{"formula": "ordered ZrS₁.₅Se₀.₅", "sg": "No. 156", "xc": "rev-vdW-DF2", "E_form [eV/atom]": -1.62}